α-Al2O3 (R-3c), Hf on Al's site next to interstitial H, in its lowest form at each charge
functional: DFT-HSE06
remark: the supercell may bias an open shell's anisotropy; not checked against measurements
CTL (0/-1) referenced to the valence band edge, cell volume changed hydrostatically by -1.5%: 7.615 eV
CTL (0/-1) referenced to the valence band edge, cell volume changed hydrostatically by +1.5%: 7.498 eV
CTL (0/-1) referenced to the valence band edge, -2% in-plane biaxial strain on (001): 7.650 eV
CTL (0/-1) referenced to the valence band edge, +2% in-plane biaxial strain on (001): 7.255 eV
(0/-1) charge transition level above the VBM at -1% strain under uniaxial stress along [100], most favorable defect orientation: 7.558 eV
(0/-1) charge transition level above the VBM at +1% strain under uniaxial stress along [100], most favorable defect orientation: 7.473 eV

MgO, magnesium-site tin, overall spin moment 1 μB when the defect charge is +1, 0 μB when it is 0
functional: HISS
remark: one charge is never the lowest (negative U); such barriers missed their lab check, and real ones can be far lower
Marcus barrier for conduction-band electron capture by the +1 charge state: 0.24 eV
Marcus barrier for hole capture in charge state 0: 2.11 eV

monoclinic ZrO2, complex formed by zirconium-site silicon and zirconium-site niobium, -1 charge state, S = 1, near-C1 symmetry
functional: PBEsol on HSE06 geometries
combined contribution of all niobium atoms to the net spin magnetisation: 1.29 electrons
combined contribution of all oxygen atoms to the net spin magnetisation: 0.45 electrons
combined contribution of all silicon atoms to the net spin magnetisation: 0.01 electrons
combined contribution of all zirconium atoms to the net spin magnetisation: 0.25 electrons

InGaZnO4 (R3m) with I on 2.78% of the O sites (1.4×10²¹ cm⁻³), crystal with Ga and Zn in separate layers, periodic array of neutral dopants, site beside 1 Ga and 3 Zn, at the undoped r2SCAN lattice, no spin-orbit coupling
functional: LAK on r2SCAN geometries
remark: not checked against measurements
EF − EC (rigid-band approximation, undoped host at the same electron concentration): 1.309 eV
N(EF) of the undoped host with rigid bands filled to the same electron concentration: 2.1e+21 per eV per cm³

InAl3P4 (P-43m), aluminum-site antimony, ordered alloy
functional: r2SCAN with HSE06 band edges
remark: a charge may not be stable
q_min (lowest stable charge state): -1 e

cristobalite-like GeSe2 (I-42d), Sr on Ge's site
functional: G₀W₀@r2SCAN + r2SCAN+rVV10 relaxation energies
remark: not converged with the cell's size; not checked against measurements
trap level Et − Ev (0/-2): 1.49 eV

a-InGaZnO (In:Ga:Zn = 1:3:2), O atom (bonded to 1 In and 2 Ga; 2.94 Å from the defect) (the higher in coupling of 2 such) at interstitial H (charge -1; as H on metal; nearest metals Ga at 1.8 Å, In at 1.9 Å, Ga at 3.1 Å, Ga at 3.3 Å and Ga at 3.3 Å)
functional: DFT-r2SCAN
remark: such values missed their lab check; a learned potential made the glass; usually not the lowest form at this charge; includes a lasting rearrangement of the glass
¹⁷O C_Q: 5.54 MHz
EFG asymmetry parameter η: 0.42

HfCp(NMe2)3 adsorbed on Ge(100)-(2×1), with one OH and one H on each dimer, and every OH on the same side of the row, adsorbed as the whole molecule, 0.78 per square nanometre
functional: rev-vdW-DF2//r2SCAN+rVV10
remark: not checked against measurements; partly dissociated, with a bond stretched by over 18%; at best metastable, as a reacted form is lower in r2SCAN+rVV10
electronic adsorption energy ΔE_ads, exothermic negative: -0.82 eV